According to HSE06, an Al atom occupying an In lattice site in PdAu₃In [C2/c, #15] (substituted fraction x = 1/6) has a density of states within about 0.4 eV of the Fermi level of 0.237 states/eV per atom. According to PBEsol, the (100) surface of MgMnBi2S4Br2 [C2/m] (12.5 Å film) (remark: not the ground state) has a largest spin moment on one atom of 4.161 μB. According to PBEsol, Na₃AsS₄ [Pmn2₁, #31] has an onset of strong absorption (10 per μm) of 2.848 eV, a reflectance at 589 nm of 14.91 %, a refractive index at 589 nm of 2.258, an extinction coefficient at 589 nm of 0.000 and a refractive index at 193 nm of 1.852. According to PET-OMAD-S (machine-learned potential), Ti₂CAs [R3̄m, #166] (remark: doubtful: it relaxed to a cell whose proportions differ from the given one's by over 8%) has an elastic constant C44 of 47.18 GPa, a Poisson's ratio (Hill average) of 0.367, a longitudinal speed of sound in a polycrystal of 6.184 km/s, a transverse speed of sound in a polycrystal of 2.833 km/s and an elastic Debye temperature of 403.1 K.